First-principles data

When a short-circuited Al(001)/BaTiO3(001)/Al(001) capacitor with a tetragonal P4mm film (17 cation planes thick, ending in BaO, fcc Al strained to fit the film, started as one domain, polarity named as it started, at the interface that the polarization points away from) is calculated with r2SCAN+rVV10 (remark: not checked against measurements; the film split into two opposed domains, so its polarization and field are only means; an electrode reconstructed), the distance from the film's outermost cations to the electrode's first plane is 2.81 Å, the buckling of the electrode's first plane is 1.01 Å, the Bader charge of the nearer half of the electrode is 3.34 e/nm², the mean Bader charge of the film's outermost O is -1.58 e and the greatest height of the film's O beyond its outermost cations is 0.52 Å.
We ran r2SCAN+rVV10 on a short-circuited metal-ferroelectric-metal capacitor of P4mm PbTiO3(001) with SrO-terminated SrRuO3(001) as the metal (17 cation planes thick, ending in TiO2, cubic perovskite SrRuO3 strained to fit the film, abrupt single-domain model, with Nb in place of all the outermost cations at its top interface, polarized away from the top interface, at the interface that the polarization points toward) (remark: not checked against measurements) and found that its distance from the film's outermost cations to the electrode's first plane is 1.94 Å, its buckling of the electrode's first plane is 0.28 Å, its Bader charge of the nearer half of the electrode is -0.39 e/nm², its mean Bader charge of the film's outermost O is -1.29 e and its greatest height of the film's O beyond its outermost cations is -0.20 Å.
We ran r2SCAN+rVV10 on a short-circuited CoSi2(001)/Hf0.5Zr0.5O2(001)/CoSi2(001) capacitor with a ferroelectric Pca2_1 film and Si-terminated electrodes (8 cation planes thick, ordered alloy, fluorite-type CoSi2 strained to fit the film, abrupt single-domain model, polarization counted from cubic fluorite, with 1/2 O removed and 1/2 F added for each outermost cation at its top interface, polarized away from the top interface, at the interface that the polarization points away from) (remark: not checked against measurements; the electrode is strained by up to 5.1%) and found that its distance from the film's outermost cations to the electrode's first plane is 2.84 Å, its buckling of the electrode's first plane is 0.36 Å, its Bader charge of the nearer half of the electrode is 2.39 e/nm², its mean Bader charge of the film's outermost F is -0.89 e, its mean Bader charge of the film's outermost O is -1.50 e and its greatest height of the film's F beyond its outermost cations is 1.19 Å.
We ran r2SCAN+rVV10 on a ferroelectric Pca2_1 Hf0.5Zr0.5O2(001) film sandwiched between Ta-terminated TaN(111) electrodes under short-circuit conditions (8 cation planes thick, ordered alloy, rock-salt TaN strained to fit the film, abrupt single-domain model, polarization counted from cubic fluorite, with 1/2 O added for each outermost cation at its top interface, polarized toward the top interface, at the interface that the polarization points away from) (remark: not checked against measurements; an electrode reconstructed) and found that its distance from the film's outermost cations to the electrode's first plane is 2.81 Å, its buckling of the electrode's first plane is 0.12 Å, its Bader charge of the nearer half of the electrode is 4.99 e/nm², its mean Bader charge of the film's outermost O is -1.35 e and its greatest height of the film's O beyond its outermost cations is 1.58 Å.
We ran r2SCAN+rVV10 on a shorted capacitor of wurtzite Al0.67Sc0.33N (0001) between Ti-ended TiN(111) electrodes (8 cation planes thick, ordered alloy with zigzag chains of the rarer cation, rock-salt TiN strained to fit the film, abrupt single-domain model, with Hf in place of all the outermost cations at its top interface, polarized away from the top interface, at the interface that the polarization points away from) (remark: not checked against measurements; the electrode is strained by up to 5.6%) and found that its distance from the film's outermost cations to the electrode's first plane is 2.71 Å, its buckling of the electrode's first plane is 0.02 Å, its Bader charge of the nearer half of the electrode is 7.66 e/nm², its mean Bader charge of the film's outermost N is -1.83 e and its greatest height of the film's N beyond its outermost cations is 1.36 Å.
When a wurtzite Al0.67Sc0.33N(0001) capacitor with short-circuited Pt(111) electrodes (8 cation planes thick, ordered alloy with zigzag chains of the rarer cation, fcc Pt strained to fit the film, single domain, with 1/3 O added for each outermost cation at its top interface, polarized toward the top interface, at the interface that the polarization points toward) is calculated with r2SCAN+rVV10 (remark: not checked against measurements; an interface reacted), the distance from the film's outermost cations to the electrode's first plane is 2.58 Å, the buckling of the electrode's first plane is 0.14 Å, the Bader charge of the nearer half of the electrode is -2.75 e/nm², the mean Bader charge of the film's outermost N is -1.82 e, the mean Bader charge of the film's outermost O is -1.69 e and the greatest height of the film's N beyond its outermost cations is 1.58 Å.
We ran r2SCAN+rVV10 on a wurtzite Al0.67Sc0.33N(0001) capacitor with short-circuited Mo(110) electrodes (8 cation planes thick, ordered alloy with zigzag chains of the rarer cation, bcc Mo strained to fit the film, abrupt single-domain model, with Al in place of all the outermost cations at its top interface, polarized away from the top interface, at the interface that the polarization points away from) (remark: not checked against measurements) and found that its distance from the film's outermost cations to the electrode's first plane is 2.51 Å, its buckling of the electrode's first plane is 0.27 Å, its Bader charge of the nearer half of the electrode is 3.06 e/nm², its mean Bader charge of the film's outermost N is -2.14 e and its greatest height of the film's N beyond its outermost cations is 0.71 Å.
We ran r2SCAN+rVV10 on a polar Pca2_1 Hf0.5Zr0.5O2(001) slab between the (110) faces of two molybdenum electrodes shorted together (8 cation planes thick, ordered alloy, bcc Mo strained to fit the film, abrupt single-domain model, polarization counted from cubic fluorite, with Ru in place of the metal of the electrode's first plane at its top interface, polarized away from the top interface, at the interface that the polarization points toward) (remark: not checked against measurements; the film reconstructed here) and found that its distance from the film's outermost cations to the electrode's first plane is 2.58 Å, its buckling of the electrode's first plane is 0.30 Å, its Bader charge of the nearer half of the electrode is 0.53 e/nm², its mean Bader charge of the film's outermost O is -1.26 e and its greatest height of the film's O beyond its outermost cations is 1.09 Å.
When a short-circuited Cr(001)/BaTiO3(001)/Cr(001) capacitor with a tetragonal P4mm film (16 cation planes thick, ending in TiO2 below and BaO above, bcc Cr strained to fit the film, abrupt single-domain model, polarized away from the top interface, reached by spontaneous reversal from the opposite polarity, at the interface that the polarization points toward) is calculated with r2SCAN+rVV10 (remark: not checked against measurements), the distance from the film's outermost cations to the electrode's first plane is 1.80 Å, the buckling of the electrode's first plane is 0.00 Å, the Bader charge of the nearer half of the electrode is 2.90 e/nm², the mean Bader charge of the film's outermost O is -1.27 e and the greatest height of the film's O beyond its outermost cations is -0.08 Å.
We ran r2SCAN+rVV10 on a shorted capacitor of polar (Pca21) Hf0.5Zr0.5O2 (111) between Ru(0001) electrodes (6 cation planes thick, ordered alloy, hcp Ru strained to fit the film, abrupt single-domain model, polarization counted from cubic fluorite, with Nb in place of the metal of the electrode's first plane at its top interface, polarized away from the top interface, at the interface that the polarization points toward) (remark: not checked against measurements) and found that its distance from the film's outermost cations to the electrode's first plane is 2.75 Å, its buckling of the electrode's first plane is 0.15 Å, its Bader charge of the nearer half of the electrode is -0.96 e/nm², its mean Bader charge of the film's outermost O is -1.27 e and its greatest height of the film's O beyond its outermost cations is 0.75 Å.
We ran r2SCAN+rVV10 on a shorted capacitor of tetragonal (P4mm) PbTiO3 (001) between Pt(001) electrodes (17 cation planes thick, ending in PbO, fcc Pt strained to fit the film, abrupt single-domain model, with Ba in place of all the outermost cations at its top interface, polarized toward the top interface, at the interface that the polarization points toward) (remark: not checked against measurements) and found that its distance from the film's outermost cations to the electrode's first plane is 2.99 Å, its buckling of the electrode's first plane is 0.03 Å, its Bader charge of the nearer half of the electrode is -2.90 e/nm², its mean Bader charge of the film's outermost O is -1.24 e and its greatest height of the film's O beyond its outermost cations is -0.50 Å.
We ran r2SCAN+rVV10 on a shorted capacitor of wurtzite Al0.67Sc0.33N (0001) between a platinum (111) bottom electrode and a palladium (111) top electrode (8 cation planes thick, ordered alloy with zigzag chains of the rarer cation, fcc Pt and fcc Pd strained to fit the film, abrupt single-domain model, polarized away from the top interface, at the interface that the polarization points away from) (remark: not checked against measurements) and found that its distance from the film's outermost cations to the electrode's first plane is 2.54 Å, its buckling of the electrode's first plane is 0.37 Å, its Bader charge of the nearer half of the electrode is 0.88 e/nm², its mean Bader charge of the film's outermost N is -1.85 e and its greatest height of the film's N beyond its outermost cations is 0.52 Å.